- tetragonal LaMg$_2$Si$_2$ (No. 123), (110) surface plane: DFT (r2SCAN) surface energy per unit area 1.1 J/m^2